DFT results

Al2V2O7 (space group C2/c)
functional: DFT-r2SCAN
highest spin magnetic moment among all atomic sites: 1.033 μ_B

α-technetium(III) chloride, Ru at the Tc position, on 1 of 6 sublattice sites
functional: r2SCAN+D3(BJ)
remark: doubtful: the cells may be in different spin or electronic states, so their differences needn't come from the stated change
highest spin magnetic moment among all atomic sites: 1.000 μ_B

SrNi2F6 (space group P-31m), (11-20) surface, 10.4 Å film
functional: WC
highest spin magnetic moment among all atomic sites: 1.687 μ_B

SrMgZn, (001) film, about 8 Å thick (on the ordered crystal's own axes), with Eu for the outermost Sr
functional: DFT-PBEsol
highest spin magnetic moment among all atomic sites: 6.928 μ_B

CdI2-type vanadium dibromide (space group P-3m1)
functional: r2SCAN+D3(BJ)+SOC
remark: not the ground state
highest spin magnetic moment among all atomic sites: 2.687 μ_B
maximum on-site orbital magnetic moment (absolute value): 0.008 μ_B

Fr2Na3Br5 (space group C2/m), neutral H interstitial, simulation box of 30 atoms
functional: DFT-r2SCAN
remark: doubtful
highest spin magnetic moment among all atomic sites: 0.738 μ_B

EuHfS3(0 0 1) surface (space group Pnma), d_slab = 12.9 Å
functional: DFT-r2SCAN
highest spin magnetic moment among all atomic sites: 6.854 μ_B

VInF3 (space group C2/m)
functional: HSEsol
highest spin magnetic moment among all atomic sites: 1.980 μ_B